{"formula": "m-HfO2", "case": "complex formed by nitrogen substituting for oxygen and strontium substituting for hafnium, lowest-energy configuration for each charge state", "xc": "r²SCAN", "remark": "not checked against measurements", "relaxation volume at charge +3, Fermi level at the top of the valence band [Å^3]": 13.4, "relaxation volume in charge state +3 with the Fermi level at the conduction band minimum [Å^3]": 16.0, "change in formation energy per unit tensile biaxial strain in the (001) plane for charge state +3 with the Fermi level at the valence band maximum [meV/%]": -245, "linear coefficient of E_f(ε) for uniaxial stress in the [100] direction, ε > 0 in tension, charge state +3, εF at the VBM [meV/%]": -38}
{"formula": "beta-Ga2O3", "case": "complex formed by calcium substituting for gallium and chlorine substituting for oxygen, lowest-energy configuration for each charge state", "xc": "r²SCAN", "remark": "not checked against measurements", "relaxation volume ΔV_rel of the 0 charge state [Å^3]": 21.8, "slope of the defect formation energy versus biaxial strain in the (001) plane (tensile positive) for charge state 0 [meV/%]": -305, "slope of defect formation energy vs. axial tensile strain, uniaxial stress in the [100] direction, q = 0 [meV/%]": -65}
{"formula": "monoclinic ZrO2", "sg": "P21/c", "case": "complex formed by carbon substituting for oxygen and lanthanum substituting for zirconium, lowest-energy configuration for each charge state", "xc": "r²SCAN", "remark": "not checked against measurements", "relaxation volume at charge +3, Fermi level at the top of the valence band [Å^3]": 9.4, "relaxation volume in charge state +3 with the Fermi level at the conduction band minimum [Å^3]": 9.7, "change in formation energy per unit tensile biaxial strain in the (001) plane for charge state +3 with the Fermi level at the valence band maximum [meV/%]": -264, "linear coefficient of E_f(ε) for uniaxial stress in the [100] direction, ε > 0 in tension, charge state +3, εF at the VBM [meV/%]": 30}
{"formula": "sapphire (Al2O3)", "case": "complex formed by nitrogen substituting for oxygen and yttrium substituting for aluminum, lowest-energy configuration for each charge state", "xc": "HSE", "remark": "not checked against measurements", "relaxation volume ΔV_rel of the 0 charge state [Å^3]": 15.4}
{"formula": "wurtzite BeO", "sg": "P63mc", "case": "beryllium divacancy, lowest-energy configuration for each charge state", "xc": "DD-r2SCAN", "remark": "the spin is unsure; not checked against measurements", "relaxation volume at charge -1, Fermi level at the top of the valence band [Å^3]": 5.4, "relaxation volume in charge state -1 with the Fermi level at the conduction band minimum [Å^3]": -2.7, "change in formation energy per unit tensile biaxial strain in the (001) plane for charge state -1 with the Fermi level at the valence band maximum [meV/%]": -198, "strain sensitivity of the defect formation energy under [100] uniaxial tensile stress, signed minimum over orientations (q = -1, Fermi level at VBM) [meV/%]": -81, "upper limit over orientations of the formation energy vs. tensile strain slope, uniaxial stress along [100], charge -1, Fermi energy at the valence band edge [meV/%]": -70}